Calculated properties

Calculations on MnFe11Ir4 [Pm-3m] (+1.6% biaxial strain in the (001) plane, other dimensions held) with DFT-PBEsol yield a density of states within about 0.4 eV of the Fermi level of 0.955 states/eV per atom, a spin polarisation near the Fermi level of 9.47 %, a largest spin moment on one atom of 2.679 μB, an energy relative to the unstrained cell of 7.999 meV/atom and a mean in-plane stress, positive in tension of 6.905 GPa.
Calculations on ε-Ti2N [P42/mnm] with mBEEF yield a density of states within about 0.2 eV of the Fermi level of 0.464 states/eV per atom.
Calculations on Hf2W7 [P-3m1] with PET-OMat-S (machine-learned potential) yield a volume of 17.0 Å³ per atom.
Calculations on Ni3Te4 [R-3m] (at 20 GPa) with DFT-r2SCAN yield a volume of 17.2 Å³ per atom.